Calculations on Si2Cl6(ad) → 2 SiCl3(ad) on Si-terminated CoSi2(111), precovered with 5.4 Co per nm² (A = 1.12 nm²) with r²SCAN+rVV10//rev-vdW-DF2 (remark: the same calculation in rev-vdW-DF2 missed its lab check on clean surfaces' barriers; may include the slab's own magnetism; the path may rise further; only an estimate, as no saddle converged) yield an activation energy from the adsorbed reactant of 0.08 eV and an E_TS relative to the gas-phase reactant of -1.02 eV. With rev-vdW-DF2, we obtain for the reaction CH3OH* → CH2OH* + H* on Ir(111) precovered with 1.9 (EtCp) per nm² (1.61 nm² cell) (remark: this method missed its lab check on clean surfaces' barriers) an activation energy from the adsorbed reactant of 0.73 eV and a transition-state energy relative to the separately adsorbed products of 0.75 eV. With RPBE//rev-vdW-DF2, we obtain for dissociation of adsorbed Mo(CO)2 into adsorbed Mo(CO) and CO on the (110) surface of tetragonal MoSi2, Mo/Si-terminated an activation energy from the adsorbed reactant of 0.58 eV. Calculations on SiF2I2(ads) → SiF2I(ads) + I(ads) on NiSi(010) (Ni/Si termination, b < a < c) with rev-vdW-DF2 (remark: this method missed its lab check) yield an activation energy from the adsorbed reactant of 0.11 eV and an E_TS relative to the gas-phase reactant of -0.53 eV. With optB88-vdW//rev-vdW-DF2, we obtain for the reaction MoO2(acac)2* → MoO2(acac)* + acac* on Mo(110) precovered with 4.6 H per nm² (1.75 nm² cell, acac: acetylacetonate) (remark: the same calculation in rev-vdW-DF2 missed its lab check on clean surfaces' barriers; an adsorbed state may be short-lived; the barrier may be too high, as the path starts above the reactants' lowest state; only an estimate, as no saddle converged; further bonds break past the saddle) an activation energy from the adsorbed reactant of 1.06 eV. Calculations on the reaction RuF5* → RuF4* + F* on Al-terminated RuAl(100) precovered with 14.9 H per nm² (1.07 nm² cell) with r²SCAN+rVV10//rev-vdW-DF2 (remark: the same calculation in rev-vdW-DF2 missed its lab check on clean surfaces' barriers; the layer rearranges into a higher form than its reference, and a lower one may exist) yield an activation energy from the adsorbed reactant of 0.68 eV. With optB88-vdW//rev-vdW-DF2, we obtain for the reaction Ni(CH3N(CH2)CH2CH(CH3)O)(dmap)* → Ni(dmap)* + CH3N(CH2)CH2CH(CH3)O* on Ni(111) (dmap: 1-dimethylamino-2-propoxide) (remark: the same calculation in rev-vdW-DF2 missed its lab check; the barrier may be too low, as DFT didn't follow the whole path) an activation energy from the adsorbed reactant of 0.74 eV. With RPBE//rev-vdW-DF2, we obtain for the elementary step NiCl2* + * → NiCl* + Cl* on Ni2Al3(10-11) with Al termination (remark: it probably has a faster way to split) an activation energy from the adsorbed reactant of 0.12 eV and an E_TS relative to the gas-phase reactant of -4.44 eV. Calculations on the reaction HfCp2(NH)Cl2* → HfCp2(NH)Cl* + Cl* on Hf/N-terminated HfN(100) with r²SCAN+rVV10//rev-vdW-DF2 (remark: the same calculation in rev-vdW-DF2 missed its lab check; the saddle has no imaginary mode on a rigid slab) yield an activation energy from the adsorbed reactant of 0.07 eV. With RPBE//rev-vdW-DF2, we obtain for the surface reaction CO2_ads → CO_ads + O_ads on Rh(211) with 7.5 × 10¹⁴ cm⁻² of preadsorbed O (A = 1.07 nm²) (remark: the barrier may be too high, as the path starts above the reactants' lowest state; the layer rearranges into a higher form than its reference, and a lower one may exist) an activation energy from the adsorbed reactant of 1.75 eV, a transition-state energy relative to the separately adsorbed products of 0.85 eV and an E_TS relative to the gas-phase reactant of 1.80 eV. Calculations on the reaction Al(Me-amd)(C2H5)2* → Al(C2H5)2* + Me-amd* on Al/Cu-terminated θ-CuAl2(101) (Me-amd: N,N'-dimethylacetamidinate) with RPBE//rev-vdW-DF2 (remark: the reactant is unbound in this method, so this means little) yield an activation energy from the adsorbed reactant of 0.20 eV. With rev-vdW-DF2, we obtain for the reaction HfCpCl2* → HfCl2* + (Cp)* on Si-terminated HfSi(210) (axes b < c < a) (remark: this method missed its lab check; DFT didn't follow the whole path) an activation energy from the adsorbed reactant of 1.42 eV. With r²SCAN+rVV10//rev-vdW-DF2, we obtain for bond scission in Ta(CH3)3Cl2* yielding Ta(CH2)(CH3)2Cl2* + H* on Al-terminated Al3Ta(110) after adsorption of an additional 17.2 Al atoms nm⁻² (A = 1.4 nm²) (remark: the same calculation in rev-vdW-DF2 missed its lab check on clean surfaces' barriers; the barrier may be too high, as the path starts above the reactants' lowest state; a lower path, on which other bonds change too, may exist) an activation energy from the adsorbed reactant of 1.50 eV and an E_TS relative to the gas-phase reactant of 1.03 eV. With r²SCAN+rVV10//rev-vdW-DF2, we obtain for CH2CHCH* → CH2CHC* + H* on Pt(111) (remark: the same calculation in rev-vdW-DF2 missed its lab check) an activation energy from the adsorbed reactant of 0.36 eV. Calculations on the reaction Si2H6* → 2 SiH3* on Si-terminated IrSi(011) (axes b < a < c) precovered with 4.4 PF3 per nm² (A = 1.57 nm²) with optB88-vdW//rev-vdW-DF2 (remark: the same calculation in rev-vdW-DF2 missed its lab check on clean surfaces' barriers; only an estimate, as no saddle converged; further bonds break past the saddle) yield an activation energy from the adsorbed reactant of 1.52 eV and an E_TS relative to the gas-phase reactant of 1.04 eV. Calculations on the elementary step Co(CH2CHCH2)(CO)3* → Co(CH2CHCH2)(CO)2* + CO* on CoSi(100) (Co/Si termination) precovered with 2.6 N(CH3)2 per nm² (A = 1.56 nm²) with RPBE//rev-vdW-DF2 (remark: an adsorbed state may be short-lived; the reactant is unbound in this method, so this means little) yield an activation energy from the adsorbed reactant of 0.12 eV.